* Ti-site Pt in amorphous Ti$_{35}$Al$_{15}$N$_{50}$, mean over sites: PBEsol on r2SCAN geometries (remark: not checked against measurements; a learned potential made the glass; some hops differ from the host atom's; only 1 site gave a value; sites were chosen for an easy hop of the host's atom) binding energy to a neighbouring Ti vacancy (positive if they attract) -0.32 eV, activation energy of the vacancy hop relative to Ti's own (barrier difference less binding) 0.46 eV
* Ti-site B in amorphous Ti$_{38}$B$_{25}$N$_{37}$, mean over sites: RPBE on r2SCAN geometries (remark: not checked against measurements; a learned potential made the glass; some hops don't start from their lowest state; some hops differ from the host atom's; sites were chosen for an easy hop of the host's atom) binding energy to a neighbouring Ti vacancy (positive if they attract) 0.40 eV, activation energy of the vacancy hop relative to Ti's own (barrier difference less binding) -0.52 eV